Zr$_4$N$_5$ in C2/m, (001)-oriented surface, film 13.6 angstroms in thickness; DFT-PBEsol; density of states within about 0.2 eV of the Fermi level: 0.212 states/eV per atom